Calculated properties

Within DFT-PBEsol, WP (P-6m2) is found to have an E_f of -0.48 eV/atom.

Within DFT-PBEsol, HfN₄TiZr₂ (P2/m) is found to have an E_f of -1.89 eV/atom.

In3AlO6 (R3) was studied in TPSS (remark: doubtful: it includes the strain energy of another functional's geometry), where its E_f equals -1.94 eV/atom.

LaSi (Cmcm) was studied in DFT-PBE, where its E_f equals -0.76 eV/atom. Experiment gives LaSi (Pnma) a formation enthalpy of -130 kJ/mol (298 K).

Within DFT-PBEsol, Cs3SbAsI9 (P3m1) is found to have an E_f of -1.25 eV/atom.

S₂Se₄Sn₂V (C2/m) was studied in PBE+D3(BJ), where its E_f equals -0.47 eV/atom.

Cu₃In₂O₆Sc (C2/m) was studied in SevenNet-0 (machine-learned potential), where its E_f equals -1.58 eV/atom.

Within MS2, orthorhombic PSi (Cmc2₁) (remark: doubtful: it includes the strain energy of another functional's geometry) is found to have an E_f of -0.15 eV/atom. As measured, it has a formation enthalpy of -15 kcal/mol.